First-principles data

Compound, Symmetry, System, Method, Ionisation energy [eV]
hafnium silicate (HfSiO4), No. 65, "(010)-oriented surface, 9.8 Å film", HSE06@PBE, 8.09
ZnCd2S2Se(100) slab, No. 119, 4.1 Å film, vdW-DF-cx, 5.76
CdMgSe2(11-20) slab, No. 160, 6.5 Å film, DFT-r2SCAN, 6.09
KCaCO3F, P-6m2, "(11-20) surface, 7.7 Å film", DFT (LDA), 6.01